Computed values

- KAu2Zn2 (space group I4/mmm): DFT-r2SCAN mass per unit volume 8.55 g/cm3, cohesive energy 2.37 eV/atom, D(EF) 0.35 per eV per atom
- Cu3VSe4 (space group P-43m): r2SCAN+rVV10 mass per unit volume 5.47 g/cm3, decomposition energy (negative if stable) -100 meV/atom, cohesive energy 4.07 eV/atom
- NdAsSe (space group Pnma): DFT-r2SCAN mass per unit volume 6.76 g/cm3, decomposition energy (negative if stable) 27 meV/atom
- Ga6N5 (space group P3m1): DFT-r2SCAN mass per unit volume 6.08 g/cm3, decomposition energy (negative if stable) 108 meV/atom, cohesive energy 4.21 eV/atom, D(EF) 0.05 per eV per atom
- Sr14Ge11N6 (space group Pmmn): r2SCAN+rVV10 mass per unit volume 4.67 g/cm3, decomposition energy (negative if stable) 4 meV/atom, cohesive energy 4.07 eV/atom, D(EF) 0.20 per eV per atom
- Nb3V3O8 (space group P2/m): r2SCAN+U mass per unit volume 5.93 g/cm3, decomposition energy (negative if stable) 58 meV/atom
- Ta3N (space group R-3c): DFT-r2SCAN mass per unit volume 15.77 g/cm3, decomposition energy (negative if stable) 59 meV/atom, cohesive energy 7.88 eV/atom, D(EF) 0.56 per eV per atom
- Sr4PbTe5 (space group R-3m): r2SCAN+rVV10 mass per unit volume 5.43 g/cm3, decomposition energy (negative if stable) 11 meV/atom, cohesive energy 4.06 eV/atom
- Ca2YCu2Si2S (space group P6_3/mmc): DFT-r2SCAN mass per unit volume 3.92 g/cm3, decomposition energy (negative if stable) 27 meV/atom, cohesive energy 4.58 eV/atom, D(EF) 0.27 per eV per atom
- potassium yttrium tetrafluoride (KYF4) (space group P4/mmm): DFT-r2SCAN mass per unit volume 3.73 g/cm3, decomposition energy (negative if stable) 23 meV/atom, cohesive energy 5.41 eV/atom [lab value: KYF4 (phase not stated): density 3.6 g/cm³]
- ZrTiN2 (space group I4_1/amd): DFT-r2SCAN mass per unit volume 6.38 g/cm3, decomposition energy (negative if stable) 76 meV/atom, cohesive energy 6.86 eV/atom, D(EF) 0.41 per eV per atom
- Ge5As4P25 (space group P1): r2SCAN+rVV10 mass per unit volume 3.87 g/cm3, decomposition energy (negative if stable) 65 meV/atom, cohesive energy 3.51 eV/atom, D(EF) 0.20 per eV per atom
- AcPb3 (space group Cmcm): DFT-r2SCAN mass per unit volume 10.31 g/cm3, decomposition energy (negative if stable) 72 meV/atom, cohesive energy 3.44 eV/atom, D(EF) 0.41 per eV per atom
- NaBaTiTaO6 (space group R3m): DFT-r2SCAN mass per unit volume 6.40 g/cm3, decomposition energy (negative if stable) 26 meV/atom, cohesive energy 6.41 eV/atom
- lutetium orthoborate (LuBO3) (space group Cmcm): DFT-r2SCAN mass per unit volume 7.43 g/cm3, decomposition energy (negative if stable) -40 meV/atom, cohesive energy 7.14 eV/atom [lab value: LuBO3 (phase not stated): density 6.9 g/cm³]
- Tl2Ti2O7 (space group P2_12_12_1): DFT-r2SCAN mass per unit volume 7.81 g/cm3, decomposition energy (negative if stable) 57 meV/atom, cohesive energy 5.16 eV/atom